r²SCAN gives the NiPdAl₂(001) surface (P4/mmm) (no spin) a vacuum work function of 4.46 eV.

r²SCAN predicts that the Ti₂GaSb₃(111) surface (P-4m2) has a vacuum work function of 4.43 eV.

r2SCAN+rVV10 predicts that the LaGeBi(131) surface (Cmcm) has a vacuum work function of 3.70 eV.

r²SCAN gives the FeNi₄Zn₃(104) surface (P4/mmm) a vacuum work function of 4.87 eV.

r²SCAN gives the (112) surface of LaPdSb2 (P4/nmm) a vacuum work function of 3.97 eV.

r²SCAN gives the (112) surface of La2Pt3GaSi4 (P-4m2) a vacuum work function of 3.96 eV.

r2SCAN+rVV10 predicts that the MgCu2-type ScAl₂(331) surface has a vacuum work function of 3.75 eV.

r2SCAN+rVV10 gives the Ti₅Sn₂N₃(01-12) surface (R-3m) a vacuum work function of 3.49 eV.

r²SCAN gives the (101) surface of Sc5Co2Ir (I4/mcm) a vacuum work function of 3.04 eV.

r²SCAN predicts that the CaZn₂(10-11) surface (P6₃/mmc) has a vacuum work function of 2.69 eV.

r²SCAN predicts that the Zr₂Ru₅SiB₂(110) surface (P4/mbm) has a vacuum work function of 4.39 eV.

r²SCAN predicts that the (100) surface of CaPtSn (Pnma) has a vacuum work function of 2.71 eV.

r²SCAN gives the (001) surface of MnNi3Ga (C2/c) a vacuum work function of 4.77 eV.

r²SCAN gives the SrGaGe(11-28) surface (P6₃/mmc) a vacuum work function of 3.47 eV.

r²SCAN gives the (120) surface of Co6Ge2Si (Amm2) a vacuum work function of 4.40 eV.

When ZrB2 (P6/mmm) is measured, the work function is 3.7 eV (probably effective work function, thermionic emission). r²SCAN predicts that the AlB2-type ZrB₂(11-20) surface has a vacuum work function of 4.02 eV.

r²SCAN gives the ZrVSi(001) surface (P4/nmm) a vacuum work function of 2.82 eV.

r²SCAN gives the (116) surface of Pd5Ag2Bi (I4/mmm) a vacuum work function of 4.63 eV.

r²SCAN predicts that the (001) surface of Pd5InSe2 (I4/mmm) has a vacuum work function of 5.12 eV.

r2SCAN+rVV10 gives the (0001) surface of Sc6O (P-31m) a vacuum work function of 3.87 eV.

r²SCAN predicts that the (110) surface of Y6Co2Hg (Immm) has a vacuum work function of 3.29 eV.

r²SCAN predicts that the TaVC(11-1) surface (P2₁/m) has a vacuum work function of 4.48 eV.

r²SCAN predicts that the (100) surface of Zr2Be2In (P4/mbm) has a vacuum work function of 3.45 eV.

RPBE predicts that the (11-20) surface of Pd2BiTe (P-6m2) has a vacuum work function of 4.40 eV.